formula & symmetry & system & theory & remark & result \\
\hline
CH$_3$CH$_2$CH$_2$CH on the Al/Sc-terminated (111) surface of Al$_3$Sc & - & - & rev-vdW-DF2 & - & shortest bond from adsorbate C to surface Al 2.11 Å; shortest bond from adsorbate C to surface Sc 2.26 Å; shortest bond from adsorbate H to surface Sc 2.13 Å; C-C bond length within the adsorbate 1.53 Å \\
reaction Co(acac)3(g) + Si2Cl6(g) + 15/2 H2(g) → CoSi2(s) + 2 CH2CO(g) + 5 C2H4(g) + CO(g) + 6 HCl(g) + 3 H2O(g) & - & acac: acetylacetonate & ωB97M(2) with measured sublimation enthalpies and rev-vdW-DF2's formation energy of the solid & the same calculation in ωB97M-V missed its lab check & reaction enthalpy at 298 K 8.63 eV \\
reaction Ta(N(CH3)2)4(NH)* → Ta(N(CH3)2)4N* + H* on N-terminated ε-TaN(10-11) & - & - & harmonic transition-state theory on RPBE//rev-vdW-DF2 & - & log10 of the forward rate constant in s⁻¹ (200 °C) 6.2; log10 of the forward rate constant in s⁻¹ (300 °C) 7.3; log10 of the forward rate constant in s⁻¹ (400 °C) 8.1; log10 of the backward rate constant in s⁻¹ (300 °C, per site at unit coverages) -1.1 \\
titanium disilicide & Fddd, No. 70 & diffusion of interstitial phosphorus, at rest P takes a site of Si and pushes that atom out, with a the shortest axis and c the longest, at the highest saddle for diffusion along [100], P next to 5 Ti and 9 Si, host Si displaced off the lattice sites & r2SCAN meta-GGA & - & vibrational energy ħω of P in the fixed host (lowest of three modes) 28 meV; vibrational energy ħω of P in the fixed host (middle of three modes) 31 meV; vibrational energy ħω of P in the fixed host (highest of three modes) 39 meV \\
2H-aluminum nitride & - & O$_{\mathrm{i}}$ defect, charge -2, no free-carrier scattering, 1e20 defects/cm³, averaged over directions & HSE06 (partly with r²SCAN force constants) + T-matrix and Boltzmann transport & the same calculation in r2SCAN missed its lab check on dopants that give free carriers; the defect's scattering is probably a little low & lattice thermal conductivity at 300 K (with only the defect's force-constant change, as if it had no mass) 124 W/(m K) \\
β-Si3N4 & P63/m & interstitial Fe, charge +2, spin 2, about Ci symmetry, nucleus: Si with 4 N at 1.72 to 1.78 Å, 3.47 Å from the atom with the most spin, mean of 2 alike, the 2nd highest in isotropic coupling's size of 3 such & PBEsol on HSE06 geometries & the isotropic part lacks core polarization & isotropic ²⁹Si hyperfine coupling a -0.60 MHz; axial ²⁹Si hyperfine coupling b (A∥ = a + 2b) -0.35 MHz \\
gaseous ZnCl(PH3) & - & name: chloro(phosphine)zinc & ωB97M-V//ωB97X-D3(BJ) & not checked against measurements & adiabatic electron affinity (the anion is in loosely held pieces) 2.08 eV \\
aminated (001)-oriented monoclinic HfO$_2$ with surface densities of 3.8 nm⁻² for bridging NH$_2$ and 3.8 nm⁻² for bridging OH & - & S atom (bonded to H and C, and to Hf of the surface; accepting an H bond from N) of intact adsorbed EtSH, coverage 0.95 per nm² & HSE06 ΔSCF on r²SCAN+rVV10 geometries & its lab check passed, but had no case like this; the surface is metastable, as it has a lower form & core-level S 2p3/2 binding energy (from the vacuum level of the adsorbate-free surface, calibrated to one measured line) 168.63 eV \\
ruthenium metal & P6$_3$/mmc, No. 194 & step along [0001] on the (10-10) surface, unreconstructed, terrace ending in a close pair of planes, one layer high, from the vicinal (2-1-10) surface with terraces 4.0 Å wide, second lowest-energy edge termination in PBEsol, whose least coordinated atom is Ru with 5 neighbours & r²SCAN+rVV10 on rescaled PBEsol geometries & this method missed its lab check & step formation energy per period 1241 meV; step formation energy per length 291.7 meV/Å \\
dissociative electron attachment to gas-phase InCl(NH$_2$)$_2$ yielding In(NH$_2$)$_2$⁻ + Cl & - & - & r²SCAN-D4//ωB97X-D3(BJ) & not checked against measurements & thermochemical threshold energy at 0 K 2.25 eV \\
amorphous Al$_2$O$_3$ surface with an OH density of 7.2 nm⁻² & - & Mo(CO)6 adsorbed on a full inhibitor layer of benzotriazole (bound by benzotriazole + OH* → C6H4N3* + H2O; 3.6 per nm²), 1.11 nm² cell & transition-state theory on ωB97M-V//r²SCAN+rVV10 & not checked against measurements; one patch of a glass that a learned potential made; the slab has a lower form; with estimated vibrations & Arrhenius activation energy of molecular desorption (250 °C) 0.56 eV; log10 of the rate constant of molecular desorption in s⁻¹ (150 °C) 9.8; log10 of the rate constant of molecular desorption in s⁻¹ (250 °C) 11.1; log10 of the rate constant of molecular desorption in s⁻¹ (350 °C) 11.9 \\
rutile titania & - & Mg$_{\mathrm{Ti}}$ defect, charge -1, spin 1/2, about Cs symmetry, nucleus: Ti with 6 O at 1.84 to 2.08 Å, 2.08 Å from the atom with the most spin & PBEsol on HSE06 geometries & this charge is never the stable one & isotropic ⁴⁷Ti hyperfine coupling a 2.26 MHz; axial ⁴⁷Ti hyperfine coupling b (A∥ = a + 2b) -0.12 MHz; quadrupole coupling eQVzz/h of ⁴⁷Ti -20.7 MHz; net spin on the atom (in its Voronoi cell) -0.018 electrons \\